First-principles data

compound  space group  case  functional  remark  result
gaseous PH2(NEt2)  -  name: (diethylamino)phosphine  binary-encounter-Bethe (BEB) theory on Hartree-Fock orbitals with an ωB97M-V threshold  not checked against measurements  total electron-impact ionization cross section at 70 eV 17.1 Å²; total electron-impact ionization cross section at 100 eV 16.5 Å²; total electron-impact ionization cross section at 200 eV 12.9 Å²; total electron-impact ionization cross section at 500 eV 7.51 Å²; total electron-impact ionization cross section at 1000 eV 4.53 Å²
InGaZnO4  P2/m  Al on Zn's site next to a vacancy of In, Ga and Zn ordered in rows, charge -1, spin 1/2, on the In site with 6 O at a mean 2.19 Å, about Cs symmetry, nucleus: In with 6 O at 2.10 to 2.28 Å, 2.22 Å from the atom with the most spin, mean of 2 alike  DD-PBE0 on HSE06 geometries  the isotropic part lacks core polarization  isotropic ¹¹⁵In hyperfine coupling a -77.3 MHz; axial ¹¹⁵In hyperfine coupling b (A∥ = a + 2b) -2.12 MHz